Q: What does ωB97M-V//ωB97X-D3(BJ) give for gaseous Cr(OAc)3⁺ (cation of: tris(acetato)chromium)?
A: The spin multiplicity of the lowest electronic state is 3.

Q: What does ωB97M-V//ωB97X-D3(BJ) give for gaseous Mo(OH)Cl3I?
A: The spin multiplicity M of the ground electronic state is 2.

Q: What does ωB97M-V//ωB97X-D3(BJ) give for gaseous AlMe2(PH3)⁻ (in loosely held pieces, anion of: dimethyl(phosphine)aluminium)?
A: The spin multiplicity of the lowest electronic state is 1.

Task: estimate the ωB97M-V//ωB97X-D3(BJ) result for gaseous Ir(CH3)4F2.
Answer: spin multiplicity M of the ground electronic state 2